{"compound": "Pb4CdS5", "space_group": "Immm", "system": "(100) surface, 8.2 Å film", "method": "vdW-DF3-opt1", "remark": "doubtful: it includes the strain energy of another functional's geometry", "surface energy [J/m2]": 0.5}
{"compound": "Ti2MoFe", "space_group": "P4/mmm", "system": "(110) face, 8.5 Å film", "method": "r2SCAN", "surface energy [J/m2]": 2.6}
{"compound": "Ca2Cu2Sn", "space_group": "C2/c", "system": "(100) surface, 14.1 Å film", "method": "r2SCAN+rVV10", "surface energy [J/m2]": 1.0}
{"compound": "AgCd2AlS4", "space_group": "I-42m", "system": "(100) surface, 14.3 Å film", "method": "PBEsol", "surface energy [J/m2]": 0.7}
{"compound": "CdSnAsSb", "space_group": "Cc", "system": "(010) face, 9.0 Å film", "method": "r2SCAN", "surface energy [J/m2]": 0.5}
{"compound": "ScHfAg", "space_group": "Pnma", "system": "(001) face, 12.0 Å film", "method": "r2SCAN+SOC", "surface energy [J/m2]": 2.2}
{"compound": "MgRhCuSn", "space_group": "F-43m", "system": "(110) face, 11.1 Å film", "method": "r2SCAN", "surface energy [J/m2]": 1.0}
{"compound": "TaRh2Al", "space_group": "I4/mmm", "system": "(100) surface, 6.1 Å film", "method": "HSE06", "remark": "doubtful: it includes the strain energy of another functional's geometry", "surface energy [J/m2]": 2.6}
{"compound": "Mn3Co5Ni2", "space_group": "P4/mmm", "system": "(110) face, 6.9 Å film", "method": "PET-OMat-S (machine-learned potential)", "remark": "not the ground state", "surface energy [J/m2]": 2.3}
{"compound": "AgCu2", "space_group": "P3112", "system": "(11-20) surface, 8.4 Å film", "method": "MACE-MPA-0 (machine-learned potential)", "surface energy [J/m2]": 1.1}
{"compound": "MnCo5Ga2", "space_group": "I4/mmm", "system": "(100) face, 10.0 Å film", "method": "HISS", "remark": "doubtful: it includes the strain energy of another functional's geometry", "surface energy [J/m2]": 1.2}
{"compound": "Au8In", "space_group": "C2/m", "system": "(100) face, 12.9 Å film", "method": "PBEsol", "surface energy [J/m2]": 1.1}